According to ωB97M-V/C-PCM//B3LYP-D4, aqueous-phase scission of the silicon–nitrogen bond in SiF$_{3}$-N(CH$_{3}$)$_{2}$ (a molecular model for SiCN) by HF (extra explicit waters: 3, etchant: 1 M, mechanism: associative) (remark: this method missed its lab check; in ωB97M-V/SMD it lies below a neighboring minimum, so is no barrier from that side) has a Gibbs free energy of TS2 (2 H transfers) relative to the separated reactants at 25 °C of 19.4 kJ mol⁻¹.
According to PBE0-D3(BJ)/SMD//B3LYP-D4, the aqueous cleavage of the Ge-Se bond of GeH2(OH)-SeGeH3 (a cluster model of GeSe) by acid hydrolysis with H3O⁺ (3 further explicit waters, etchant at 1 mol/L, associative path) (remark: this method missed its lab check; the vibrations don't confirm a saddle; probably too high, as the hydronium must stay beside the bond) has a ΔG(separated reactants → transition state 2) for forming the Ge–O bond at 25 °C of 101.2 kJ mol⁻¹.
According to ωB97M-V/SMD//B3LYP-D4, Sn–O bond cleavage in Sn(OH)$_{3}$-OSn(OH)$_{3}$ (a cluster model of SnO$_{2}$) by H$_{2}$O$_{2}$ in aqueous solution with the reagent's O–O bond left intact (with 3 extra explicit water molecules and 1 M etchant, route where the new group first attaches to the metal) (remark: this method missed its lab check; in ωB97M-V/SMD it lies below a neighboring minimum, so is no barrier from that side; includes the metal's uptake of water; the metal may hold too few waters; forms with a further bridge, which can be much lower, were left out) has a Gibbs free energy change from the isolated reactants to the second transition state (hydrogen transfer) at 25 °C of -79.9 kJ mol⁻¹.
At the r2SCAN-D4/SMD//B3LYP-D4 level, Si-H bond scission in Si(OSiH$_{3}$)(SiH$_{3}$)$_{2}$-H by OH⁻ with N(CH$_{3}$)$_{4}$⁺ in aqueous solution (model of silicon's native oxide) (3 more waters included explicitly, 1 mol dm⁻³ etchant with its components already associated, proceeds associatively) (remark: this method missed its lab check; no saddle was found, so a constrained structure stands in for it) shows a Gibbs energy at 25 °C of the second transition state, where the silicon–hydrogen bond breaks, referenced to infinitely separated reactants of 31.4 kJ mol⁻¹.
At the r2SCAN-D4/SMD//B3LYP-D4 level, the wet-etch step in which aqueous HF cleaves the Si-H bond on silicon (modeled as the cluster SiH(SiH$_{3}$)$_{2}$-H) (extra explicit waters: 2, etchant: 1 M, mechanism: associative) (remark: this method missed its lab check; in ωB97M-V/SMD it lies below a neighboring minimum, so is no barrier from that side) shows a Gibbs free energy of TS2 (Si–H bond cleavage with H transfer) relative to the separated reactants at 25 °C of 103.9 kJ mol⁻¹.
According to ωB97M-V/SMD//B3LYP-D4, In–O bond cleavage in InF$_{2}$(H$_{2}$O)-OIn(OH)$_{2}$(H$_{2}$O) (a cluster model of In$_{2}$O$_{3}$) by H$_{2}$O$_{2}$ in aqueous solution with the reagent's O–O bond left intact (with 3 extra explicit water molecules and 1 M etchant, route where the new group first attaches to the metal) (remark: this method missed its lab check; in ωB97M-V/SMD it lies below a neighboring minimum, so is no barrier from that side; includes the metal's uptake of water; the metal may hold too few waters; forms with a further bridge, which can be much lower, were left out) has a Gibbs free energy change from the isolated reactants to the second transition state (hydrogen transfer) at 25 °C of -70.9 kJ mol⁻¹.
According to DLPNO-CCSD(T)/CBS//B3LYP-D4 plus ωB97M-V/SMD solvation, Si–C bond scission in Si(OH)$_{3}$-CH$_{3}$, a molecular model of low-k organosilicate glass, via acidic hydrolysis with H$_{3}$O⁺ in water (reactants plus 2 explicit H2O, etchant conc. 1 M, dissociative mechanism) (remark: this method missed its lab check; in ωB97M-V/SMD it lies below a neighboring minimum, so is no barrier from that side; probably too high, as the hydronium must stay beside the bond) has a Gibbs free energy change from the isolated reactants to the second transition state (hydrogen transfer) at 25 °C of 139.6 kJ mol⁻¹.
According to LC-ωPBE-D3(BJ)/SMD//B3LYP-D4, the aqueous cleavage of the Si-C bond of Si(OH)3-CH3 (a cluster model of a low-k organosilicate) by water (6 further explicit waters, in pure water, dissociative path) (remark: this method missed its lab check; no saddle was found, so a constrained structure stands in for it) has a ΔG(separated reactants → transition state 2) for forming the Si–O bond at 25 °C of 137.7 kJ mol⁻¹.
According to PBE0-D3(BJ)/SMD//B3LYP-D4, Si–Ge bond cleavage in SiH$_{2}$(GeH$_{3}$)-GeH$_{3}$ (a cluster model of SiGe) by OH⁻ in aqueous solution (extra explicit waters: 4, etchant: 1 M, mechanism: associative) (remark: this method missed its lab check; no saddle was found, so a constrained structure stands in for it) has a Gibbs energy at 25 °C of the second transition state, where the silicon–germanium bond breaks, referenced to infinitely separated reactants of 47.5 kJ mol⁻¹.
At the ωB97M-V/C-PCM//B3LYP-D4 level, F⁻ attack on a Sn(OH)$_{3}$-OSn(OH)$_{3}$ cluster representing SnO$_{2}$ with Sn–O bond rupture in aqueous medium (with 6 extra explicit water molecules and 1 M etchant, route where the new group first attaches to the metal) (remark: this method missed its lab check; no saddle was found, so a constrained structure stands in for it; includes the metal's uptake of water; the metal may hold too few waters; forms with a further bridge, which can be much lower, were left out) shows a Gibbs energy at 25 °C of the second transition state, where the tin–oxygen bond breaks, referenced to infinitely separated reactants of -116.4 kJ mol⁻¹.
At the r2SCAN-D4/SMD//B3LYP-D4 level, Si(OH)$_{3}$-F + H$_{3}$O⁺(aq) (acid hydrolysis, Si–F cleavage) (extra explicit waters: 6, etchant: 1 M, mechanism: associative) (remark: this method missed its lab check; in ωB97M-V/SMD it lies below a neighboring minimum, so is no barrier from that side; probably too high, as the hydronium must stay beside the bond) shows a Gibbs free energy change from the isolated reactants to the second transition state (hydrogen transfer) at 25 °C of 38.0 kJ mol⁻¹.
At the LC-ωPBE-D3(BJ)/SMD//B3LYP-D4 level, Ge–Ge bond cleavage by water in the Ge cluster model Ge(GeH$_{3}$)(OH)$_{2}$-GeH$_{3}$ in the aqueous phase (microsolvated by 6 additional waters, in pure water, direct adduct-free channel) (remark: this method missed its lab check; in ωB97M-V/SMD it lies below a neighboring minimum, so is no barrier from that side) shows a Gibbs free energy change from the isolated reactants to the second transition state (hydrogen transfer) at 25 °C of 121.5 kJ mol⁻¹.
According to ωB97M-V/C-PCM//B3LYP-D4, NH$_{3}$-mediated Ge–Si bond hydrolysis in Ge(SiH$_{3}$)$_{2}$(OH)–SiH$_{3}$ (SiGe cluster model) in water (extra explicit waters: 3, etchant: 1 M, mechanism: associative) (remark: this method missed its lab check; no saddle was found, so a constrained structure stands in for it) has a Gibbs energy at 25 °C of the second transition state, where the germanium–silicon bond breaks, referenced to infinitely separated reactants of 121.8 kJ mol⁻¹.
At the r2SCAN-D4/SMD//B3LYP-D4 level, the aqueous cleavage of the Si-Si bond of SiH-Si at a corner of a ten-atom cage cut from silicon and capped with H, as on a (111) face (a cluster model of silicon) by water (helped by H3PO4) (extra explicit waters: 3, etchant: 1 M, mechanism: associative) (remark: this method missed its lab check; in ωB97M-V/SMD it lies below a neighboring minimum, so is no barrier from that side) shows a Gibbs free energy of TS2 (Si–Si bond cleavage) relative to the separated reactants at 25 °C of 140.4 kJ mol⁻¹ and a relative free energy of TS3 (2 H transfers, 25 °C, isolated reactants = 0) of 120.6 kJ mol⁻¹.
According to ωB97M-V/C-PCM//B3LYP-D4, the aqueous cleavage of the Si-Si bond of SiH3-SiH3 (a cluster model of silicon) by F⁻ (4 further explicit waters, etchant at 1 mol/L, associative path) (remark: this method missed its lab check; no saddle was found, so a constrained structure stands in for it) has a Gibbs free energy of TS2 (Si–Si bond cleavage) relative to the separated reactants at 25 °C of 81.4 kJ mol⁻¹ and a ΔG‡ for Si-O bond formation via TS3 measured from the separated reactants at 25 °C of 79.8 kJ mol⁻¹.
According to PBE0-D3(BJ)/SMD//B3LYP-D4, Al–As bond cleavage in Al(OH)$_{2}$(H$_{2}$O)-AsH$_{2}$ (a cluster model of AlAs) by OH⁻ in aqueous solution (3 extra explicit H2O, [etchant] = 1 M, hydrolysis pathway) (remark: this method missed its lab check; in ωB97M-V/SMD it lies below a neighboring minimum, so is no barrier from that side; includes the metal's uptake of water; the metal may hold too few waters) has a Gibbs free energy change from the isolated reactants to the second transition state (hydrogen transfer) at 25 °C of -60.5 kJ mol⁻¹.
At the ωB97M-V/SMD//B3LYP-D4 level, the aqueous oxidation of the Si-C bond of Si(OSiH3)2(OH)-CH3 (a cluster model of a low-k organosilicate) by HO2⁻ (3 further explicit waters, etchant at 1 mol/L, multistep oxidation) (remark: this method missed its lab check; probably too high, as this functional overestimates saddles with a long O-O bond) shows a second-transition-state Gibbs free energy relative to the reactant asymptote, C-O forms, Si-C breaks, O-O breaks and H transfer, 25 °C of 124.5 kJ mol⁻¹.
At the PBE0-D3(BJ)/SMD//B3LYP-D4 level, aqueous H$_{2}$O$_{2}$ oxidation of the Si–H bond of SiH(NH$_{2}$)$_{2}$–H as a molecular model of hydrogen-rich nitride or polysilazane (3 additional explicit water molecules, 1 M etchant, stepwise oxidation) (remark: this method missed its lab check; in ωB97M-V/SMD it lies below a neighboring minimum, so is no barrier from that side) shows a Gibbs free energy of TS2 (2 H transfers) relative to the separated reactants at 25 °C of 35.5 kJ mol⁻¹.
At the r2SCAN-D4/SMD//B3LYP-D4 level, the aqueous cleavage of the Si-O bond of SiH2(GeH3)-OH (a cluster model of SiGe) by HF with H3O⁺ (3 further explicit waters, etchant at 1 mol/L, its parts already together, associative path) (remark: this method missed its lab check; no saddle was found, so a constrained structure stands in for it) shows a Gibbs energy at 25 °C of the second transition state, where the silicon–oxygen bond breaks, referenced to infinitely separated reactants of 20.4 kJ mol⁻¹.
At the LC-ωPBE-D3(BJ)/SMD//B3LYP-D4 level, the reaction of Si(OSiH$_{3}$)$_{2}$F–OSiH$_{3}$ (model compound for SiO$_{2}$) with HF and the H$_{3}$O⁺ ion that cleaves the Si–O linkage in water (3 more waters included explicitly, 1 mol dm⁻³ etchant with its components already associated, proceeds associatively) (remark: this method missed its lab check; in ωB97M-V/SMD it lies below a neighboring minimum, so is no barrier from that side) shows a Gibbs free energy change from the isolated reactants to the second transition state (hydrogen transfer) at 25 °C of 56.6 kJ mol⁻¹.
At the ωB97M-V/SMD//B3LYP-D4 level, the aqueous cleavage of the Si-Si bond of Si(OH)3-Si(SiH3)3 (a cluster model of silicon) by F⁻ (3 further explicit waters, etchant at 1 mol/L, associative path) (remark: this method missed its lab check; the vibrations don't confirm a saddle) shows a Gibbs free energy of TS2 (Si–Si bond cleavage) relative to the separated reactants at 25 °C of 25.8 kJ mol⁻¹.
At the PBE0-D3(BJ)/SMD//B3LYP-D4 level, Al–P bond cleavage in Al(OH)$_{2}$(H$_{2}$O)-PH$_{2}$ (a cluster model of AlP) by OH⁻ in aqueous solution (3 extra explicit H2O, [etchant] = 1 M, hydrolysis pathway) (remark: this method missed its lab check; in ωB97M-V/SMD it lies below a neighboring minimum, so is no barrier from that side; includes the metal's uptake of water; the metal may hold too few waters) shows a Gibbs free energy change from the isolated reactants to the second transition state (hydrogen transfer) at 25 °C of -62.7 kJ mol⁻¹.
According to ωB97M-V/SMD//B3LYP-D4, Si–N bond cleavage in Si(NH$_{2}$)$_{2}$(OH)-NH$_{2}$ (silicon nitride cluster model) via acid hydrolysis with aqueous H$_{3}$O⁺ (extra explicit waters: 3, etchant: 1 M, mechanism: associative) (remark: this method missed its lab check; in ωB97M-V/SMD it lies below a neighboring minimum, so is no barrier from that side) has a Gibbs free energy change from the isolated reactants to the second transition state (hydrogen transfer) at 25 °C of -9.6 kJ mol⁻¹ and a relative free energy of TS3 (2 H transfers, 25 °C, isolated reactants = 0) of -5.5 kJ mol⁻¹.
At the ωB97M-V/SMD//B3LYP-D4 level, the aqueous hydrolysis of the Si–N bond in the silicon nitride cluster model Si(OH)$_{3}$–N(SiH$_{3}$)$_{2}$, assisted by acetic acid (extra explicit waters: 3, etchant: 1 M, mechanism: associative) (remark: this method missed its lab check; in ωB97M-V/SMD it lies below a neighboring minimum, so is no barrier from that side) shows a free-energy change from the separated reactants to the second transition state (Si–N bond scission accompanied by hydrogen transfer) at 25 °C of 47.4 kJ mol⁻¹.
According to r2SCAN-D4/SMD//B3LYP-D4, Zn–Se oxidation by Br$_{2}$(aq) in ZnSe modeled as the Zn(OH)(H$_{2}$O)$_{2}$-SeH cluster (3 additional explicit water molecules, 1 M etchant, stepwise oxidation) (remark: this method missed its lab check; in ωB97M-V/SMD it lies below a neighboring minimum, so is no barrier from that side; includes the metal's uptake of water; the metal may hold too few waters) has a Gibbs energy of the second transition state relative to the separated reactants (Zn-Se breaks and Br-Br breaks, 25 °C) of -60.0 kJ/mol.
According to PBE0-D3(BJ)/SMD//B3LYP-D4, Ge–O bond scission in Ge(OGeH$_{3}$)$_{2}$(OH)-OGeH$_{3}$, a molecular model of GeO$_{2}$, via acidic hydrolysis with H$_{3}$O⁺ in water (extra explicit waters: 3, etchant: 1 M, mechanism: associative) (remark: this method missed its lab check; in ωB97M-V/SMD it lies below a neighboring minimum, so is no barrier from that side; probably too high, as the hydronium must stay beside the bond) has a Gibbs free energy change from the isolated reactants to the second transition state (hydrogen transfer) at 25 °C of 46.0 kJ mol⁻¹.
According to ωB97M-V/C-PCM//B3LYP-D4, H$_{3}$O⁺-mediated hydrolytic cleavage of the Si-O linkage in Si(CH$_{2}$CH$_{2}$CF$_{3}$)(CH$_{3}$)$_{2}$-OSiH$_{3}$, a cluster model for a silylated oxide or low-k dielectric film, in water (extra explicit waters: 3, etchant: 1 M, mechanism: associative) (remark: this method missed its lab check; in ωB97M-V/SMD it lies below a neighboring minimum, so is no barrier from that side; probably too high, as the hydronium must stay beside the bond) has a Gibbs energy at 25 °C of the second transition state, where the silicon–oxygen bond breaks, referenced to infinitely separated reactants of 99.9 kJ mol⁻¹.
According to LC-ωPBE-D3(BJ)/SMD//B3LYP-D4, the Si–Ge bond-breaking reaction in the etching of SiGe by aqueous HF$_{2}$⁻ with NH$_{4}$⁺, modeled by the SiH(GeH$_{3}$)$_{2}$-GeH$_{3}$ cluster (3 more waters included explicitly, 1 mol dm⁻³ etchant with its components already associated, proceeds associatively) (remark: this method missed its lab check; no saddle was found, so a constrained structure stands in for it; in ωB97M-V/SMD it lies below a neighboring minimum, so is no barrier from that side) has a free-energy change from the separated reactants to the second transition state (Si–Ge bond scission accompanied by hydrogen transfer) at 25 °C of 107.1 kJ mol⁻¹.
At the r2SCAN-D4/SMD//B3LYP-D4 level, H$_{3}$O⁺-assisted hydrolysis of the Ge–N bond of GeF$_{3}$-NH$_{2}$ (a model cluster for the oxidized germanium nitride surface) in water (extra explicit waters: 3, etchant: 1 M, mechanism: associative) (remark: this method missed its lab check; in ωB97M-V/SMD it lies below a neighboring minimum, so is no barrier from that side) shows a Gibbs free energy change from the isolated reactants to the second transition state (hydrogen transfer) at 25 °C of -5.5 kJ mol⁻¹.
At the LC-ωPBE-D3(BJ)/SMD//B3LYP-D4 level, the aqueous cleavage of the Si-Cl bond of Si(SiH3)3-Cl (a cluster model of silicon after a halogen's etch) by HF (3 further explicit waters, etchant at 1 mol/L, associative path) (remark: this method missed its lab check; no saddle was found, so a constrained structure stands in for it) shows a Gibbs energy at 25 °C of the second transition state, where the silicon–chlorine bond breaks, referenced to infinitely separated reactants of 17.6 kJ mol⁻¹.
According to LC-ωPBE-D3(BJ)/SMD//B3LYP-D4, neutral aqueous hydrolysis of Si(OSiH$_{3}$)(OH)$_{2}$–OSiH$_{3}$ (a cluster mimicking SiO$_{2}$) at the Si–O bond (associative mechanism, in pure water, 2 extra water molecules treated explicitly) (remark: this method missed its lab check; in ωB97M-V/SMD it lies below a neighboring minimum, so is no barrier from that side) has a Gibbs free energy change from the isolated reactants to the second transition state (hydrogen transfer) at 25 °C of 87.4 kJ mol⁻¹ and a relative Gibbs energy of transition state 3 (Si-O cleavage and 2 H transfers, separated reactants = 0, 25 °C) of 89.6 kJ mol⁻¹.
According to ωB97M-V/C-PCM//B3LYP-D4, the oxidative attack of aqueous H$_{2}$O$_{2}$, together with HCl, on the Si–Ge bond of the SiGe model cluster Si(GeH$_{3}$)$_{2}$(OH)-GeH$_{3}$ (3 more explicit waters, c(etchant) = 1 mol/L, etchant preassembled, oxidation in multiple steps) (remark: this method missed its lab check; a structure keeps a stray imaginary mode) has a Gibbs energy of the second transition state relative to the separated reactants (Si-O forms, Ge-O forms, Si-Ge breaks and O-O breaks, 25 °C) of 101.9 kJ/mol.